First-principles data

| Compound | System | Method | Remark | Result |
|---|---|---|---|---|
| dimerized silicon (100)-(2×1) whose dimers each carry one hydrogen atom and one OH group, the latter always on the same side of the row | reaction O-H* + Zr(NMe2)4 → O-Zr(NMe2)3* + HNMe2 (first ligand exchange), 1.18 nm² supercell | r2SCAN+rVV10 | other bonds change too | zero-point correction to the reaction energy (from the separated reactants to the separated products) 0.03 eV |
| mono-H-terminated Ge(110), one H per top-layer Ge | etch step (*Ge)(*GeH)GeCl2 + Cl(g) → (*GeH)GeCl3 + *Ge• (Cl• breaking the Ge-Ge back bond; once the site has reacted with 1 HCl), 1.36 nm² surface cell | r2SCAN+rVV10 | without the halogen atom's spin-orbit coupling | zero-point correction to the reaction energy (from the separated reactants to the product) 0.03 eV |